formula & symmetry & system & theory & remark & result \\
\hline
Ba$_{5}$SbP$_{2}$ & Fmmm, No. 69 & neutral missing P atom (v$_\text{P}$), 32-atom cell, from the pure elements & HSE & doubtful: it includes the strain energy of another functional's geometry & defect formation enthalpy ΔH$_{f}$ 3.45 eV \\
ZrZn$_{3}$ intermetallic & P6$_{3}$/mmc, No. 194 & Nb-on-Zr substitution (Nb$_\text{Zr}$), 1 in 6 & DFT-LDA & doubtful: it includes the strain energy of another functional's geometry & energy of substitution 0.92 eV \\
Y$_{2}$NiZn intermetallic & Fm$\bar{3}$m, No. 225 & - & r²SCAN & - & unit-cell edge length a 6.927 angstrom \\
AgCu$_{3}$ intermetallic & R$\bar{3}$m, No. 166 & (11$\bar{2}$0) face, 4.0 Å film & AM05 & - & average DOS within approximately ±0.2 eV of the Fermi level 0.323 states/eV per atom \\
MgTaGe & P4/nmm & (100) surface, 11.9 Å film & r²SCAN & - & average nearest-neighbor distance 2.695 angstrom; geometric slab thickness excluding atomic radii 10.13 angstrom; shortest interatomic distance d$_{min}$ 2.596 angstrom \\
HfPt$_{3}$Pd$_{4}$ intermetallic & C2/m, No. 12 & Ta-on-Hf substitution (Ta$_\text{Hf}$), 1 in 4 & r²SCAN & - & average DOS within approximately ±0.4 eV of the Fermi level 0.758 states/eV per atom \\
HgGe$_{2}$S$_{2}$ & R$\bar{3}$m, No. 166 & - & optB88-vdW & - & harmonic mean of the directional hole effective masses 0.456 m0 \\
BaV2F6 & P-31m & neutral H interstitial, 27-atom cell, from the pure elements & SCAN+rVV10 & not the ground state; doubtful: it includes the strain energy of another functional's geometry & defect formation enthalpy ΔH$_{f}$ 0.75 eV \\
ordered PbSe$_{0.5}$Te$_{0.5}$ & Pm, No. 6 & As-on-Te substitution (As$_\text{Te}$) (site 3 of 3), 1 in 6 & GGA-PBEsol & doubtful & energy of substitution 0.96 eV \\
Na2WO4 & I41/amd & Ta substituting for W, 1 in 4 & LAK & doubtful: it includes the strain energy of another functional's geometry & energy of substitution 0.98 eV \\
WMoP2Sb2 & Cm & - & PET-MAD-S 1.6 (machine-learned potential) & - & B$_{0}$ 140 GPa \\
magnesium lanthanum cobalt carbide MgLa$_{2}$CoC & P4/mmm, No. 123 & P-on-C substitution (P$_\text{C}$), 1 in 6 & vdW-DF3-opt2 & doubtful: it includes the strain energy of another functional's geometry & energy of substitution -1.44 eV \\